DFT results

the gas-phase reaction AlMe2(OMe) → AlHMe2 + HCHO was studied in transition-state theory on ωB97M-V//PBE0-D3(BJ) (remark: not checked against measurements; the saddle lies below the separated products), where its log10 of the first-order rate coefficient at the high-pressure limit, in s⁻¹, at 200 °C equals -8.4, its log10 of the first-order rate coefficient at the high-pressure limit, in s⁻¹, at 300 °C equals -4.6 and its log10 of the first-order rate coefficient at the high-pressure limit, in s⁻¹, at 400 °C equals -1.9. Within transition-state theory on ωB97M-V//PBE0-D3(BJ), the gas-phase reaction Zn(nPr)2 → ZnH(nPr) + propene (remark: not checked against measurements) is found to have a log10 of the first-order rate coefficient at the high-pressure limit, in s⁻¹, at 200 °C of -6.8, a log10 of the first-order rate coefficient at the high-pressure limit, in s⁻¹, at 300 °C of -3.3 and a log10 of the first-order rate coefficient at the high-pressure limit, in s⁻¹, at 400 °C of -0.8. Within transition-state theory on ωB97M(2)//PBE0-D3(BJ), the gas-phase reaction Si(OiPr)4 → SiH(OiPr)3 + Me2CO (remark: not checked against measurements) is found to have a log10 of the first-order rate coefficient at the high-pressure limit, in s⁻¹, at 200 °C of -20.0, a log10 of the first-order rate coefficient at the high-pressure limit, in s⁻¹, at 300 °C of -14.1 and a log10 of the first-order rate coefficient at the high-pressure limit, in s⁻¹, at 400 °C of -9.9. the gas-phase reaction Si(OMe)4 → SiH(OMe)3 + HCHO was studied in transition-state theory on CCSD(T)//PBE0-D3(BJ) (remark: not checked against measurements), where its log10 of the first-order rate coefficient at the high-pressure limit, in s⁻¹, at 200 °C equals -23.6, its log10 of the first-order rate coefficient at the high-pressure limit, in s⁻¹, at 300 °C equals -17.1 and its log10 of the first-order rate coefficient at the high-pressure limit, in s⁻¹, at 400 °C equals -12.6. Within transition-state theory on PBE0-D3(BJ), the gas-phase reaction Zr(iPr)(NMe2)3 → ZrH(NMe2)3 + propene (remark: not checked against measurements) is found to have a log10 of the first-order rate coefficient at the high-pressure limit, in s⁻¹, at 200 °C of -1.6, a log10 of the first-order rate coefficient at the high-pressure limit, in s⁻¹, at 300 °C of 0.9 and a log10 of the first-order rate coefficient at the high-pressure limit, in s⁻¹, at 400 °C of 2.7. Within transition-state theory on PBE0-D3(BJ), the gas-phase reaction InMe2(nBu) → InHMe2 + C4H8 (C4H8: 1-butene) (remark: not checked against measurements) is found to have a log10 of the first-order rate coefficient at the high-pressure limit, in s⁻¹, at 200 °C of -3.1, a log10 of the first-order rate coefficient at the high-pressure limit, in s⁻¹, at 300 °C of -0.4 and a log10 of the first-order rate coefficient at the high-pressure limit, in s⁻¹, at 400 °C of 1.6. the gas-phase reaction ZnCl(NHtBu) → ZnCl(NH2) + Me2C=CH2 was studied in transition-state theory on ωB97M-V//PBE0-D3(BJ) (remark: not checked against measurements), where its log10 of the first-order rate coefficient at the high-pressure limit, in s⁻¹, at 200 °C equals -18.0, its log10 of the first-order rate coefficient at the high-pressure limit, in s⁻¹, at 300 °C equals -12.6 and its log10 of the first-order rate coefficient at the high-pressure limit, in s⁻¹, at 400 °C equals -8.7. the gas-phase reaction Ba(NEtMe)2 → BaH(NEtMe) + MeN=CHMe was studied in transition-state theory on r²SCAN-D4//PBE0-D3(BJ) (remark: not checked against measurements; the saddle lies below the separated products), where its log10 of the first-order rate coefficient at the high-pressure limit, in s⁻¹, at 200 °C equals 2.1, its log10 of the first-order rate coefficient at the high-pressure limit, in s⁻¹, at 300 °C equals 5.1 and its log10 of the first-order rate coefficient at the high-pressure limit, in s⁻¹, at 400 °C equals 6.4. Within transition-state theory on ωB97M-V//PBE0-D3(BJ), the gas-phase reaction Mg(OtBu)2 → Mg(OH)(OtBu) + Me2C=CH2 (remark: not checked against measurements) is found to have a log10 of the first-order rate coefficient at the high-pressure limit, in s⁻¹, at 200 °C of -14.8, a log10 of the first-order rate coefficient at the high-pressure limit, in s⁻¹, at 300 °C of -9.6 and a log10 of the first-order rate coefficient at the high-pressure limit, in s⁻¹, at 400 °C of -6.0. Within transition-state theory on PBE0-D3(BJ), the gas-phase reaction SiF3(NiPr2) → SiHF3 + iPrN=CMe2 (remark: not checked against measurements) is found to have a log10 of the first-order rate coefficient at the high-pressure limit, in s⁻¹, at 200 °C of -16.8, a log10 of the first-order rate coefficient at the high-pressure limit, in s⁻¹, at 300 °C of -11.6 and a log10 of the first-order rate coefficient at the high-pressure limit, in s⁻¹, at 400 °C of -7.9. the gas-phase reaction SbH2(OEt) → SbH2(OH) + C2H4 was studied in transition-state theory on ωB97M(2)//PBE0-D3(BJ) (remark: not checked against measurements), where its log10 of the first-order rate coefficient at the high-pressure limit, in s⁻¹, at 200 °C equals -15.2, its log10 of the first-order rate coefficient at the high-pressure limit, in s⁻¹, at 300 °C equals -10.1 and its log10 of the first-order rate coefficient at the high-pressure limit, in s⁻¹, at 400 °C equals -6.5. Within transition-state theory on ωB97M(2)//PBE0-D3(BJ), the gas-phase reaction SnH3(OSiMe3) → SnH2 + SiMe3(OH) (remark: not checked against measurements) is found to have a log10 of the first-order rate coefficient at the high-pressure limit, in s⁻¹, at 200 °C of -10.5, a log10 of the first-order rate coefficient at the high-pressure limit, in s⁻¹, at 300 °C of -6.3 and a log10 of the first-order rate coefficient at the high-pressure limit, in s⁻¹, at 400 °C of -3.4. Within transition-state theory on ωB97M(2)//PBE0-D3(BJ), the gas-phase reaction GeH3(OEt) → GeH4 + MeCHO (remark: not checked against measurements) is found to have a log10 of the first-order rate coefficient at the high-pressure limit, in s⁻¹, at 200 °C of -17.1, a log10 of the first-order rate coefficient at the high-pressure limit, in s⁻¹, at 300 °C of -11.8 and a log10 of the first-order rate coefficient at the high-pressure limit, in s⁻¹, at 400 °C of -8.0. the gas-phase reaction B(tBu)Cl2 → BHCl2 + Me2C=CH2 was studied in transition-state theory on ωB97M-V//PBE0-D3(BJ) (remark: not checked against measurements), where its log10 of the first-order rate coefficient at the high-pressure limit, in s⁻¹, at 200 °C equals -6.4, its log10 of the first-order rate coefficient at the high-pressure limit, in s⁻¹, at 300 °C equals -3.1 and its log10 of the first-order rate coefficient at the high-pressure limit, in s⁻¹, at 400 °C equals -0.8. the gas-phase reaction SiH3(NEtMe) → SiH3(NHMe) + C2H4 was studied in transition-state theory on r²SCAN-D4//PBE0-D3(BJ) (remark: not checked against measurements), where its log10 of the first-order rate coefficient at the high-pressure limit, in s⁻¹, at 200 °C equals -17.5, its log10 of the first-order rate coefficient at the high-pressure limit, in s⁻¹, at 300 °C equals -12.1 and its log10 of the first-order rate coefficient at the high-pressure limit, in s⁻¹, at 400 °C equals -8.3. the gas-phase reaction SiF3(OtBu) → SiF3(OH) + Me2C=CH2 was studied in transition-state theory on ωB97M-V//PBE0-D3(BJ) (remark: not checked against measurements), where its log10 of the first-order rate coefficient at the high-pressure limit, in s⁻¹, at 200 °C equals -8.2, its log10 of the first-order rate coefficient at the high-pressure limit, in s⁻¹, at 300 °C equals -4.2 and its log10 of the first-order rate coefficient at the high-pressure limit, in s⁻¹, at 400 °C equals -1.5. the gas-phase reaction ZnMe(OMe) → ZnHMe + HCHO was studied in transition-state theory on CCSD(T)//PBE0-D3(BJ) (remark: not checked against measurements), where its log10 of the first-order rate coefficient at the high-pressure limit, in s⁻¹, at 200 °C equals -4.8, its log10 of the first-order rate coefficient at the high-pressure limit, in s⁻¹, at 300 °C equals -1.7 and its log10 of the first-order rate coefficient at the high-pressure limit, in s⁻¹, at 400 °C equals 0.5. the gas-phase reaction PH2(iPr) → PH3 + propene was studied in transition-state theory on CCSD(T)//PBE0-D3(BJ) (remark: not checked against measurements), where its log10 of the first-order rate coefficient at the high-pressure limit, in s⁻¹, at 200 °C equals -17.8, its log10 of the first-order rate coefficient at the high-pressure limit, in s⁻¹, at 300 °C equals -12.3 and its log10 of the first-order rate coefficient at the high-pressure limit, in s⁻¹, at 400 °C equals -8.4. the gas-phase reaction SbH2(NiPr2) → SbH + HNiPr2 was studied in transition-state theory on CCSD(T)//PBE0-D3(BJ) (remark: not checked against measurements; the products need a change of spin), where its log10 of the first-order rate coefficient at the high-pressure limit, in s⁻¹, at 200 °C equals -4.3, its log10 of the first-order rate coefficient at the high-pressure limit, in s⁻¹, at 300 °C equals -1.2 and its log10 of the first-order rate coefficient at the high-pressure limit, in s⁻¹, at 400 °C equals 0.9. the gas-phase reaction SeH(NHtBu) → Se + tBuNH2 was studied in transition-state theory on ωB97M-V//PBE0-D3(BJ) (remark: not checked against measurements; the products need a change of spin), where its log10 of the first-order rate coefficient at the high-pressure limit, in s⁻¹, at 200 °C equals -3.1, its log10 of the first-order rate coefficient at the high-pressure limit, in s⁻¹, at 300 °C equals -0.2 and its log10 of the first-order rate coefficient at the high-pressure limit, in s⁻¹, at 400 °C equals 1.8. the gas-phase reaction AlH2(nPr) → AlH3 + propene was studied in transition-state theory on CCSD(T)//PBE0-D3(BJ) (remark: not checked against measurements), where its log10 of the first-order rate coefficient at the high-pressure limit, in s⁻¹, at 200 °C equals 0.0, its log10 of the first-order rate coefficient at the high-pressure limit, in s⁻¹, at 300 °C equals 2.3 and its log10 of the first-order rate coefficient at the high-pressure limit, in s⁻¹, at 400 °C equals 3.8. the gas-phase reaction ZrCp2(OiPr)2 → ZrCp2(OH)(OiPr) + propene was studied in transition-state theory on ωB97M-V//PBE0-D3(BJ) (remark: not checked against measurements), where its log10 of the first-order rate coefficient at the high-pressure limit, in s⁻¹, at 200 °C equals -15.5, its log10 of the first-order rate coefficient at the high-pressure limit, in s⁻¹, at 300 °C equals -10.4 and its log10 of the first-order rate coefficient at the high-pressure limit, in s⁻¹, at 400 °C equals -6.7. Within transition-state theory on ωB97M-V//PBE0-D3(BJ), the gas-phase reaction TaF4(NiPr2) → TaHF4 + iPrN=CMe2 (remark: not checked against measurements; the saddle lies below the separated products) is found to have a log10 of the first-order rate coefficient at the high-pressure limit, in s⁻¹, at 200 °C of -5.7, a log10 of the first-order rate coefficient at the high-pressure limit, in s⁻¹, at 300 °C of -2.4 and a log10 of the first-order rate coefficient at the high-pressure limit, in s⁻¹, at 400 °C of -0.1. the gas-phase reaction PH2Cl → PH + HCl was studied in transition-state theory on ωB97M(2)//ωB97M-V (remark: not checked against measurements; the products need a change of spin), where its log10 of the first-order rate coefficient at the high-pressure limit, in s⁻¹, at 200 °C equals -18.0, its log10 of the first-order rate coefficient at the high-pressure limit, in s⁻¹, at 300 °C equals -12.3 and its log10 of the first-order rate coefficient at the high-pressure limit, in s⁻¹, at 400 °C equals -8.3. the gas-phase reaction AlMe2(NiPr2) → AlHMe2 + iPrN=CMe2 was studied in transition-state theory on ωB97M(2)//PBE0-D3(BJ) (remark: not checked against measurements; the saddle lies below the separated products), where its log10 of the first-order rate coefficient at the high-pressure limit, in s⁻¹, at 200 °C equals -2.0, its log10 of the first-order rate coefficient at the high-pressure limit, in s⁻¹, at 300 °C equals 0.7 and its log10 of the first-order rate coefficient at the high-pressure limit, in s⁻¹, at 400 °C equals 2.6. Within transition-state theory on CCSD(T)//PBE0-D3(BJ), the gas-phase reaction InMe2(NiPr2) → InHMe2 + iPrN=CMe2 (remark: not checked against measurements) is found to have a log10 of the first-order rate coefficient at the high-pressure limit, in s⁻¹, at 200 °C of -0.9, a log10 of the first-order rate coefficient at the high-pressure limit, in s⁻¹, at 300 °C of 1.6 and a log10 of the first-order rate coefficient at the high-pressure limit, in s⁻¹, at 400 °C of 3.4. Within transition-state theory on PBE0-D3(BJ), the gas-phase reaction Bi(NEtMe)3 → BiH(NEtMe)2 + MeN=CHMe (remark: not checked against measurements) is found to have a log10 of the first-order rate coefficient at the high-pressure limit, in s⁻¹, at 200 °C of -6.8, a log10 of the first-order rate coefficient at the high-pressure limit, in s⁻¹, at 300 °C of -3.2 and a log10 of the first-order rate coefficient at the high-pressure limit, in s⁻¹, at 400 °C of -0.7. Within transition-state theory on ωB97M-V//PBE0-D3(BJ), the gas-phase reaction GaCl2(NMe2) → GaHCl2 + MeN=CH2 (remark: not checked against measurements) is found to have a log10 of the first-order rate coefficient at the high-pressure limit, in s⁻¹, at 200 °C of -7.3, a log10 of the first-order rate coefficient at the high-pressure limit, in s⁻¹, at 300 °C of -3.7 and a log10 of the first-order rate coefficient at the high-pressure limit, in s⁻¹, at 400 °C of -1.1. Within transition-state theory on r²SCAN-D4//PBE0-D3(BJ), the gas-phase reaction Mo(NtBu)2(OiPr)2 → Mo(NtBu)2H(OiPr) + Me2CO (remark: not checked against measurements; the saddle lies below the separated products) is found to have a log10 of the first-order rate coefficient at the high-pressure limit, in s⁻¹, at 200 °C of -2.8, a log10 of the first-order rate coefficient at the high-pressure limit, in s⁻¹, at 300 °C of 0.1 and a log10 of the first-order rate coefficient at the high-pressure limit, in s⁻¹, at 400 °C of 2.2. the gas-phase reaction Si(NMe2)3(NiPr2) → Si(NHiPr)(NMe2)3 + propene was studied in transition-state theory on PBE0-D3(BJ) (remark: not checked against measurements), where its log10 of the first-order rate coefficient at the high-pressure limit, in s⁻¹, at 200 °C equals -18.8, its log10 of the first-order rate coefficient at the high-pressure limit, in s⁻¹, at 300 °C equals -13.3 and its log10 of the first-order rate coefficient at the high-pressure limit, in s⁻¹, at 400 °C equals -9.3. Within transition-state theory on CCSD(T)//PBE0-D3(BJ), the gas-phase reaction BMe2(NEtMe) → BMe2(NHMe) + C2H4 (remark: not checked against measurements) is found to have a log10 of the first-order rate coefficient at the high-pressure limit, in s⁻¹, at 200 °C of -25.0, a log10 of the first-order rate coefficient at the high-pressure limit, in s⁻¹, at 300 °C of -18.2 and a log10 of the first-order rate coefficient at the high-pressure limit, in s⁻¹, at 400 °C of -13.5. the gas-phase reaction SnH3Et → SnH2 + C2H6 was studied in transition-state theory on CCSD(T)//PBE0-D3(BJ) (remark: not checked against measurements), where its log10 of the first-order rate coefficient at the high-pressure limit, in s⁻¹, at 200 °C equals -10.2, its log10 of the first-order rate coefficient at the high-pressure limit, in s⁻¹, at 300 °C equals -6.0 and its log10 of the first-order rate coefficient at the high-pressure limit, in s⁻¹, at 400 °C equals -3.0.